Simulation summary

orthorhombic Mn1 S5 Sr2 Zr1 [Cmc2$_1$, No. 36] by DFT (r2SCAN) => main component V$_{zz}$ of the EFG tensor at Mn 5.75 ×10²¹ V/m², EFG asymmetry parameter η at the Mn site 0.57, Mn quadrupolar coupling constant C$_Q$ (absolute value) 45.9 MHz, highest Mn NQR frequency 13.0 MHz, main component V$_{zz}$ of the EFG tensor at Zr -6.86 ×10²¹ V/m², EFG asymmetry parameter η at the Zr site 0.45
tetragonal Al1 Sc2 Y1 [P4/mmm, No. 123] by DFT (r2SCAN) => main component V$_{zz}$ of the EFG tensor at Y 4.62 ×10²¹ V/m², EFG asymmetry parameter η at the Y site 0.00, main component V$_{zz}$ of the EFG tensor at Sc 0.66 ×10²¹ V/m², EFG asymmetry parameter η at the Sc site 0.35, Sc quadrupolar coupling constant C$_Q$ (absolute value) 3.53 MHz, highest Sc NQR frequency 0.747 MHz
Ca4MgAg [P4/mmm] by DFT (r2SCAN) => main component V$_{zz}$ of the EFG tensor at Mg 0.00 ×10²¹ V/m², main component V$_{zz}$ of the EFG tensor at Ag -1.45 ×10²¹ V/m², EFG asymmetry parameter η at the Ag site 0.00
tetragonal Ga4 Ir1 La2 Pt3 [P$\bar{4}$m2, No. 115] by DFT (r2SCAN) => main component V$_{zz}$ of the EFG tensor at La 3.99 ×10²¹ V/m², EFG asymmetry parameter η at the La site 0.20, La quadrupolar coupling constant C$_Q$ (absolute value) 19.9 MHz, highest La NQR frequency 4.24 MHz
cubic Ag1 Rh4 Y1 [F$\bar{4}$3m, No. 216] by DFT (r2SCAN) => main component V$_{zz}$ of the EFG tensor at Y 0.00 ×10²¹ V/m², main component V$_{zz}$ of the EFG tensor at Rh 2.35 ×10²¹ V/m², EFG asymmetry parameter η at the Rh site 0.00, main component V$_{zz}$ of the EFG tensor at Ag 0.00 ×10²¹ V/m²
La2RuC [Immm] by r²SCAN+rVV10 => main component V$_{zz}$ of the EFG tensor at La -7.17 ×10²¹ V/m², EFG asymmetry parameter η at the La site 0.95, La quadrupolar coupling constant C$_Q$ (absolute value) 35.7 MHz, highest La NQR frequency 6.90 MHz, main component V$_{zz}$ of the EFG tensor at Ru -29.0 ×10²¹ V/m², EFG asymmetry parameter η at the Ru site 0.07
FePd4ZnGa2 [P4/mmm] by DFT (r2SCAN) => main component V$_{zz}$ of the EFG tensor at Zn 1.02 ×10²¹ V/m², EFG asymmetry parameter η at the Zn site 0.00, Zn quadrupolar coupling constant C$_Q$ (absolute value) 3.00 MHz, highest Zn NQR frequency 0.900 MHz
orthorhombic Au2 Ca1 Cu1 In3 Y2 [Amm2, No. 38] by DFT (r2SCAN) => main component V$_{zz}$ of the EFG tensor at Ca -1.48 ×10²¹ V/m², EFG asymmetry parameter η at the Ca site 0.73, Ca quadrupolar coupling constant C$_Q$ (absolute value) 1.46 MHz, highest Ca NQR frequency 0.296 MHz, main component V$_{zz}$ of the EFG tensor at Y 3.30 ×10²¹ V/m², EFG asymmetry parameter η at the Y site 0.48